Within r2SCAN+U+rVV10, VSeF2 (P-1) is found to have a cell volume per atom of 16.2 Å³/atom.
PrNiSb (F-43m) was studied in HSE06 (remark: 4f levels left out), where its theoretical direct band gap equals 1.53 eV and its theoretical energy gap including spin-orbit interaction equals 0.52 eV.
Cu3NiO4 (P-1) was studied in r2SCAN+U, where its maximum atomic magnetic moment μ_max equals 1.63 μ_B and its magnetization equals 0.14 T.
Within OFR2, Mn3Ni (Pm-3m) is found to have an E_f of -0.09 eV/atom.
Within r2SCAN+U, MnFeF5 (Cmcm) is found to have a theoretical direct band gap of 2.27 eV.
Within r2SCAN, ordered FeSn0.5Ge0.5 (P-3m1) is found to have a cell volume per atom of 17.4 Å³/atom.
Within r2SCAN, Y2Ir3In (R-3m) is found to have a crystallographic density Dx of 12.60 g/cm3, an E_hull (compound itself excluded from the hull) of 130 meV per atom, a cohesive energy per atom of 6.04 eV/atom and an electronic density of states at the Fermi level N(EF) of 0.65 per eV per atom.
Co3Rh4Pt (P4/mmm) (double counting: fixed, bands: r2scan, kelvin: 600) was studied in r2SCAN+DMFT at 600 K with a fixed double counting, paramagnetic, where its paramagnetic DMFT band gap equals 0.0 eV, its maximum single-axis long-lived local moment of the paramagnetic phase from DMFT equals 1.00 μ_B and its largest equal-time local moment ⟨m_z²⟩^(1/2) from dynamical mean-field theory (DMFT) equals 1.71 μ_B.
A (110) slab of Mg2CoRh5B2 (P4/mbm) was studied in r2SCAN, where its E_vac − EF equals 4.40 eV.
Within r2SCAN+rVV10, BiMoO3 (P1) is found to have a cell volume per atom of 15.4 Å³/atom.
The (110) surface of MnTc3O8 (C222) was studied in r2SCAN, where its E_surf equals 1.08 J m-2.
Within r2SCAN+U, V3(PO4)2 (C2/m) is found to have a cell volume per atom of 10.3 Å³/atom.